Computed values

Formula & Space group & Method & Atomic volume [Å^3/atom] \\
\hline
Zr2CoSi & #26 & DFT-r2SCAN & 17.5 \\
Tl2CaPaS4 & P2/m & r2SCAN+rVV10 & 26.4 \\
MgPt3In5 & C2/c & DFT-r2SCAN & 21.6 \\
Rb2PdBr4Cl2 & I4/mmm & r2SCAN+rVV10 & 29.1 \\
Ca3Ni4P4 & Immm & DFT-r2SCAN & 15.8 \\
Ba8Rh2Pd & #12 & DFT-r2SCAN & 46.8 \\
SrIrO3 & #15 & DFT-r2SCAN & 13.5 \\
YScZn & I4mm & DFT-r2SCAN & 23.5 \\